Ba₂ThAg₂Se₅ in C2/m, (100) surface plane, film thickness 19.0 Å
functional: vdW-DF2
E_vac − E_CBM: 3.50 eV

Sr₃As₂ in P-3m1, (0001) surface plane, film thickness 13.5 Å
functional: TASK
E_vac − E_CBM: 0.70 eV

Ag₂ClBr in I-42d, (110) surface plane, film thickness 8.5 Å
functional: MS2
E_vac − E_CBM: 4.68 eV

YSiTe₃ in P-31m, two-dimensional (2D) nanosheet, thickness 1 layer
functional: LDA+SOC
E_vac − E_CBM: 4.91 eV

AuNbS₃ in P2₁/m, two-dimensional (2D) nanosheet, thickness 1 layer
functional: HSE06+D3
E_vac − E_CBM: 5.17 eV

InSb₂Se in P-1, (010) surface plane, film thickness 14.0 Å
functional: r²SCAN
E_vac − E_CBM: 3.93 eV

Pb₅SnS₆ in P2/m, (110) surface plane, film thickness 10.8 Å
functional: r²SCAN
E_vac − E_CBM: 3.95 eV

GaAl₄P₄As in Cm, (010) surface plane, film thickness 5.8 Å
functional: r²SCAN+D4
E_vac − E_CBM: 5.04 eV

B₅P₂AsSb₂ in R3m, (11-20) surface plane, film thickness 3.4 Å
functional: HSE
E_vac − E_CBM: 3.86 eV

Al₆PAs₅ in C2, (100) surface plane, film thickness 12.0 Å
functional: HISS
E_vac − E_CBM: 4.18 eV

Pb₃SnSe₄ in P4/mmm, (110) surface plane, film thickness 12.1 Å
functional: DFT-LDA
E_vac − E_CBM: 3.62 eV

HfPt₄S₄Se₆ in C2/m, two-dimensional (2D) nanosheet, 2-layer
functional: r²SCAN+D3(BJ)
E_vac − E_CBM: 4.80 eV

AgHg2AlS4 in I-42m, (100) surface, 5.8 Å film
functional: GGA-PBEsol
E_vac − E_CBM: 4.27 eV

Cs2CdAsH in P21/m, (100) surface, 21.7 Å film
functional: GGA-PBEsol
E_vac − E_CBM: 0.90 eV

RbIO2F2 in Pca21, (100) surface, 12.7 Å film
functional: r²SCAN
E_vac − E_CBM: 1.96 eV

SrCaO₄ in C2/m, (010) surface plane, film thickness 9.5 Å
functional: r²SCAN+D4
E_vac − E_CBM: 1.16 eV